{"compound": "Zr2Ti2NbN5", "space_group": "C2/m, no. 12", "method": "MACE-MPA-0 (machine-learned potential)", "mean atomic volume [Å³ per atom]": 11.0}